First-principles data

At the r²SCAN level, the 99Ru Mössbauer effect in Ag3 Br2 F6 Ru1 (C2/m, No. 12) shows an isomer shift against Ru metal (Ru) of -0.03 mm/s, a quadrupole coupling (Ru) of -0.29 mm/s, a field gradient Vzz (Ru) of -3.70 ×10²¹ V/m² and a field gradient's asymmetry (Ru) of 0.12.
According to r²SCAN, the 99Ru Mössbauer effect in In1 La2 Ru1 (Cmcm, No. 63) has an isomer shift against Ru metal (Ru) of 0.23 mm/s, a quadrupole coupling (Ru) of -1.18 mm/s, a field gradient Vzz (Ru) of -15.2 ×10²¹ V/m² and a field gradient's asymmetry (Ru) of 0.14.
At the r²SCAN level, the 99Ru Mössbauer effect in Ca1 Ru1 Y3 (P2$_{1}$/m, No. 11) shows an isomer shift against Ru metal (Ru) of 0.21 mm/s, a quadrupole coupling (Ru) of -0.44 mm/s, a field gradient Vzz (Ru) of -5.72 ×10²¹ V/m² and a field gradient's asymmetry (Ru) of 0.29.
At the r²SCAN level, the 99Ru Mössbauer effect in Cr1 Ga1 Ru2 (P4/mmm, No. 123) shows an isomer shift against Ru metal (Ru) of -0.26 mm/s.
According to r²SCAN, the 99Ru Mössbauer spectrum of Ba3ErRu2O9 (P63/mmc) has an isomer shift against Ru metal (Ru) of -0.07 mm/s, a quadrupole coupling (Ru) of -0.73 mm/s, a field gradient Vzz (Ru) of -9.48 ×10²¹ V/m² and a field gradient's asymmetry (Ru) of 0.00.
According to r²SCAN, the 99Ru Mössbauer effect in Ba2 In1 O6 Ru1 (Fm$\bar{3}$m, No. 225) has an isomer shift against Ru metal (Ru) of 0.01 mm/s, a quadrupole coupling (Ru) of 0.00 mm/s, a field gradient Vzz (Ru) of -0.011 ×10²¹ V/m² and a field gradient's asymmetry (Ru) of 0.00.
According to r²SCAN, the 99Ru Mössbauer effect in Ge2 Ru1 Sc2 (P4/mbm, No. 127) has an isomer shift against Ru metal (Ru) of -0.44 mm/s, a quadrupole coupling (Ru) of 0.34 mm/s, a field gradient Vzz (Ru) of 4.45 ×10²¹ V/m² and a field gradient's asymmetry (Ru) of 0.00.
At the r²SCAN level, the 99Ru Mössbauer spectrum of VRuP (P-62m) shows an isomer shift against Ru metal (Ru) of -0.28 mm/s.
At the r²SCAN level, the 99Ru Mössbauer effect in Ge1 Ru2 Sc1 (P4/mmm, No. 123) shows an isomer shift against Ru metal (Ru) of -0.48 mm/s, a quadrupole coupling (Ru) of -0.32 mm/s, a field gradient Vzz (Ru) of -4.17 ×10²¹ V/m² and a field gradient's asymmetry (Ru) of 0.93.
At the r²SCAN level, the 99Ru Mössbauer effect in Cr2 Ru1 V1 (F$\bar{4}$3m, No. 216) shows an isomer shift against Ru metal (Ru) of 0.13 mm/s and a quadrupole coupling (Ru) of 0.00 mm/s.
At the r²SCAN level, the 99Ru Mössbauer spectrum of V6RuGa (Pm-3) shows an isomer shift against Ru metal (Ru) of 0.39 mm/s and a quadrupole coupling (Ru) of 0.00 mm/s.
At the r²SCAN level, the 99Ru Mössbauer effect in Mn1 Ru1 Ta1 Zr1 (P4mm, No. 99) shows an isomer shift against Ru metal (Ru) of 0.00 mm/s, a quadrupole coupling (Ru) of 0.00 mm/s, a field gradient Vzz (Ru) of -0.012 ×10²¹ V/m² and a field gradient's asymmetry (Ru) of 0.00.